WC run on CsCl-type CoSi, W on the Co site, x_W = 12.5% finished: N(E) within ~0.4 eV of E_F = 0.658 states/eV per atom, near-E_F spin polarization = -11.31 %, total spin magnetic moment of the cell = 1.637 Bohr magnetons, largest single-site spin moment (m_max) = 0.302 Bohr magnetons
HSE06 run on RbGaP (C2/m), neutral Ga vacancy, 36-atom cell finished: calculated maximum gap around the Fermi energy = 0.683 eV, calculated energy gap between occupied and unoccupied states = 0.000 eV
LDA run on V(11-20) surface (Im-3m), 10.7 Å thick layer (remark: doubtful: it includes the strain energy of another functional's geometry) finished: specific surface energy = 2.7 J m-2; vs experiment: V (bcc, Im-3m): mean surface energy = 2.5 J/m²
LDA run on F3 H1 Li4 (Pm-3m), neutral F vacancy, pure-element reservoirs, 32-atom supercell (remark: doubtful: it includes the strain energy of another functional's geometry) finished: formation energy E_f = 7.2 eV